{"compound": "single W dopant replacing a host atom 2.5 Å under the Mo(111) surface", "method": "RPBE on rescaled rev-vdW-DF2 geometries", "remark": "the same calculation in rev-vdW-DF2 missed its lab check on pure metals", "substitution energy (W taken from solid W, Mo returned to solid Mo) [eV]": 0.03, "segregation energy (from the like site 5.2 Å deep, negative if this site is favored) [eV]": 0.01}
{"compound": "Si-terminated C54-TiSi2(111) surface with one Si atom at 4.4 Å depth replaced by Cl", "system": "lattice constants ordered a < b < c", "method": "RPBE on rescaled rev-vdW-DF2 geometries", "remark": "the same calculation in rev-vdW-DF2 missed its lab check on pure metals; the clean surface is partly reconstructed", "substitution energy (Cl taken from gaseous HCl minus ½ H2, Si returned to solid Si) [eV]": 2.68}
{"compound": "Pt-substituted tetragonal MoSi2(112) (Si-terminated, one Si → Pt, site depth 0.5 Å)", "method": "RPBE on rescaled rev-vdW-DF2 geometries", "remark": "the same calculation in rev-vdW-DF2 missed its lab check on pure metals", "substitution energy (Pt taken from solid Pt, Si returned to solid Si) [eV]": -0.40, "segregation energy (from the like site 4.4 Å deep, negative if this site is favored) [eV]": -2.51}
{"compound": "single C dopant replacing a host atom 3.0 Å under the Ru(10-10) surface", "system": "structural relaxation displaces carbon from the site", "method": "RPBE on rescaled rev-vdW-DF2 geometries", "remark": "the same calculation in rev-vdW-DF2 missed its lab check on pure metals", "substitution energy (C taken from gaseous CH4 minus 2 H2, Ru returned to solid Ru) [eV]": 4.54, "segregation energy (from the like site 4.6 Å deep, negative if this site is favored) [eV]": -0.14}
{"compound": "Sn in place of one Ni atom 4.0 Å below the Ni/Si-terminated NiSi(111) surface", "system": "axes b < a < c", "method": "rev-vdW-DF2", "remark": "this method missed its lab check on pure metals; metastable, as a structure with a displaced host atom lies over 1 eV lower", "substitution energy (Sn taken from solid α-Sn, Ni returned to ferromagnetic solid Ni) [eV]": 3.82}
{"compound": "Ga in place of one Si atom 4.5 Å below the Si-terminated CoSi2(111) surface", "method": "BEEF-vdW on rescaled rev-vdW-DF2 geometries", "remark": "the same calculation in rev-vdW-DF2 missed its lab check on pure metals; the thin clean slab is slightly more stable with its upper planes slid", "substitution energy (Ga taken from gaseous GaH3 minus 3/2 H2, Si returned to solid Si) [eV]": -0.68, "segregation energy (from the like site 6.1 Å deep, negative if this site is favored) [eV]": 0.00}